Computed values

Zr4CuGa3 (Pmm2) / r2SCAN meta-GGA / Bader partial charge averaged over Zr sites 1.37 e / Bader partial charge averaged over Cu sites -1.42 e / Bader partial charge averaged over Ga sites -1.35 e
YPt4 (Imma) / r2SCAN meta-GGA / Bader partial charge averaged over Y sites 1.84 e / Bader partial charge averaged over Pt sites -0.46 e
MgCdInCl5 (C2/c) / r2SCAN+rVV10 / Bader partial charge averaged over Mg sites 1.75 e / Bader partial charge averaged over Cd sites 1.18 e / Bader partial charge averaged over In sites 0.82 e / Bader partial charge averaged over Cl sites -0.75 e
ZnInMoF6 (P312) / r2SCAN+U / Bader partial charge averaged over Zn sites 1.51 e / Bader partial charge averaged over In sites 0.99 e / Bader partial charge averaged over Mo sites 2.16 e / Bader partial charge averaged over F sites -0.78 e
ScCoAl2 (Pnma) / r2SCAN meta-GGA / Bader partial charge averaged over Sc sites 1.51 e / Bader partial charge averaged over Co sites -3.62 e / Bader partial charge averaged over Al sites 1.05 e
LaRuGa2 (P21/m) / r2SCAN meta-GGA / Bader partial charge averaged over La sites 1.33 e / Bader partial charge averaged over Ru sites -0.97 e / Bader partial charge averaged over Ga sites -0.18 e
Mo2NiB2 (P4/mbm) / r2SCAN meta-GGA / Bader partial charge averaged over Mo sites 0.87 e / Bader partial charge averaged over Ni sites -0.16 e / Bader partial charge averaged over B sites -0.79 e
Tl2Pb2USe6 (C2/m) / r2SCAN+rVV10 / Bader partial charge averaged over Tl sites 0.58 e / Bader partial charge averaged over Pb sites 0.96 e / Bader partial charge averaged over U sites 1.95 e / Bader partial charge averaged over Se sites -0.84 e